compound; system; functional; remark; lowest of the three vibrational frequencies of C (host atoms fixed) [cm^-1]; C vibrational frequency (second highest of three modes, frozen lattice) [cm^-1]; C vib. freq. (fixed host, max. of 3 modes) [cm^-1]
subsurface interstitial C under the Si-terminated ZrSi2(021) surface; axes c < a < b, 1.6 C atoms/nm², most stable site up to 2.58 Å deep; rev-vdW-DF2; a host atom moved far off its site; 289; 383; 727
adatom of carbon on the (10-11)-oriented ruthenium surface; most favorable site, 1.5 C atoms nm⁻²; rev-vdW-DF2; -; 350; 526; 544